DFT results

Crystal, Space group, lab value, Theory, Remark, Result
tetragonal Bi₂OS₂, "P4/nmm, #129", -, r2SCAN+rVV10, -, "phononic thermal conductivity κ_ph parallel to the crystallographic a axis at 300 K from the BTE at the r2SCAN level 3.89 W/(m·K); phonon thermal conductivity along b at 300 K from r²SCAN Boltzmann transport calculations 3.89 W/(m·K); lattice thermal conductivity κ_L in the c direction at 300 K from the phonon BTE with the r2SCAN functional 0.94 W/(m·K); mean free path above which phonons carry half of the heat at 300 K (Boltzmann transport, r²SCAN) 9.6 nm; isotopically pure average lattice thermal conductivity at 300 K (r2SCAN, BTE) 2.91 W/(m·K); τ_4ph⁻¹/τ_tot⁻¹ for heat-carrying modes (r2SCAN-BTE, T = 300 K) 10.0 %"
rhombohedral barium strontium oxide (BaSrO₂), "R3̄m, #166", -, r²SCAN, -, "phononic thermal conductivity κ_ph parallel to the crystallographic a axis at 300 K from the BTE at the r2SCAN level 3.94 W/(m·K); phonon thermal conductivity along b at 300 K from r²SCAN Boltzmann transport calculations 3.94 W/(m·K); lattice thermal conductivity κ_L in the c direction at 300 K from the phonon BTE with the r2SCAN functional 4.00 W/(m·K); mean free path above which phonons carry half of the heat at 300 K (Boltzmann transport, r²SCAN) 14.0 nm; isotopically pure average lattice thermal conductivity at 300 K (r2SCAN, BTE) 3.97 W/(m·K); τ_4ph⁻¹/τ_tot⁻¹ for heat-carrying modes (r2SCAN-BTE, T = 300 K) 12.1 %"
chalcopyrite cadmium tin diphosphide, -, "thermal conductivity = 14 W/(m K) (chalcopyrite, 300 K)", r²SCAN, -, "phononic thermal conductivity κ_ph parallel to the crystallographic a axis at 300 K from the BTE at the r2SCAN level 16.93 W/(m·K); phonon thermal conductivity along b at 300 K from r²SCAN Boltzmann transport calculations 16.93 W/(m·K); lattice thermal conductivity κ_L in the c direction at 300 K from the phonon BTE with the r2SCAN functional 17.67 W/(m·K); mean free path above which phonons carry half of the heat at 300 K (Boltzmann transport, r²SCAN) 338.1 nm; isotopically pure average lattice thermal conductivity at 300 K (r2SCAN, BTE) 17.93 W/(m·K); τ_4ph⁻¹/τ_tot⁻¹ for heat-carrying modes (r2SCAN-BTE, T = 300 K) 16.5 %"
orthorhombic lithium gadolinium copper oxide (LiGd₄CuO₈), "Cmmm, #65", -, r²SCAN, without scattering by spins, "phononic thermal conductivity κ_ph parallel to the crystallographic a axis at 300 K from the BTE at the r2SCAN level 5.02 W/(m·K); phonon thermal conductivity along b at 300 K from r²SCAN Boltzmann transport calculations 3.32 W/(m·K); lattice thermal conductivity κ_L in the c direction at 300 K from the phonon BTE with the r2SCAN functional 4.95 W/(m·K); isotopically pure average lattice thermal conductivity at 300 K (r2SCAN, BTE) 4.46 W/(m·K); LTC in the direction of easiest heat flow at 300 K from the phonon Boltzmann equation at the r2SCAN level 5.02 W/(m·K)"